Simulation summary

* V6CrSi in Pm-3: DFT (r2SCAN) theoretical energy gap 0.00 eV
* triclinic CaZnMn(AsO4)2(OH)·H2O in P1, triclinic: hybrid DFT (HSE06) size of the largest magnetic moment inside any manganese atomic sphere 3.33 μ_B